crystal  system  functional  result
gas-phase reaction Mo(MeCp)(CO)(NO) + C6H5OH → MoH(OC6H5)(MeCp)(CO)(NO)  second reactant: a molecular model of a phenolic hydroxyl; surface modeled: an oxidised carbon mask, or a resist  ωB97X-D3(BJ)  Hirshfeld charge of Mo in the first reactant 0.43 e; R_H–O (reacting bond in reactant 2) 0.96 Å; H-O Mayer BO (reacting bond, reactant 2) 0.96
gas-phase oxidative addition MoHCp(CO)2 + Si2H6 → MoH(SiH3)2Cp(CO)2  -  ωB97X-D3(BJ)  Hirshfeld charge of Mo in the first reactant 0.36 e; silicon-silicon internuclear separation in the reacting bond of the second reactant 2.33 Å; bond order (Mayer) of the second reactant's Si-Si bond involved in the reaction 0.95; Hirshfeld partial charge on Si at the reaction site of the second reactant 0.2 e